Computed values

SCAN+rVV10 predicts that Ga<sub>4</sub>PAs<sub>2</sub>Sb [P-42m] has an energy of formation of -0.28 eV per atom.
LDA+SOC gives Cu<sub>2</sub>LiSr [R-3m] (remark: doubtful: it includes the strain energy of another functional's geometry) an energy of formation of 0.00 eV per atom.
BLYP gives ScInN2 [Pmmn] (remark: doubtful: it includes the strain energy of another functional's geometry) an energy of formation of -0.88 eV per atom.
PET-OMAD-S (machine-learned potential) predicts that Al<sub>3</sub>InSb<sub>4</sub> [Cm] has an energy of formation of -0.10 eV per atom.
SevenNet-0+D3(BJ) (machine-learned potential) predicts that H<sub>2</sub>As<sub>2</sub>ZrO<sub>6</sub> [P-3] has an energy of formation of -1.48 eV per atom.
MACE-MPA-0 (machine-learned potential) predicts that MoHf<sub>3</sub>CN<sub>3</sub> [Amm2] has an energy of formation of -1.30 eV per atom.
r2SCAN predicts that Ag<sub>6</sub>Sc<sub>2</sub>MgCa<sub>3</sub> [I4mm] has an energy of formation of -0.25 eV per atom.
As measured, Pb2SiO4 (phase not stated) has a formation enthalpy of -1363.1 kJ/mol, or -2.0182 eV/atom (298 K). MACE-MPA-0 (machine-learned potential) gives Pb2SiO4 [I4/mmm] an energy of formation of -1.81 eV per atom.